First-principles data

cubic Lu2O12Si3Sr3 (Ia-3d) by r²SCAN -> formation enthalpy -3.42 eV per atom
orthorhombic LaNO5Ta2 (Pnma) by r²SCAN -> density ρ 8.39 g cm⁻³, decomposition energy (negative if stable) 40 meV/atom, cohesive energy per atom 7.35 eV per atom
orthorhombic Ba3Li3O9ScSm2 (C2221) by r²SCAN+rVV10 -> density ρ 5.90 g cm⁻³, decomposition energy (negative if stable) 19 meV/atom
Nb35ReN18 (Cm), (010) surface by r²SCAN -> surface energy 2.78 J/m2
Ir2Cd3 (P4132) by r²SCAN -> net magnetic moment μ 0.00 μ_B/atom
monoclinic AlK3O3 (C2/m) by r²SCAN -> modulus of elasticity in shear 17 GPa, modulus of elasticity 47 GPa
rhombohedral Ge3Rh5 (R-3m) by r²SCAN -> net magnetic moment μ 0.00 μ_B/atom
orthorhombic GeTe5Zn4 (Imm2) by r²SCAN -> high-frequency dielectric constant ε∞ (r2SCAN) 9.07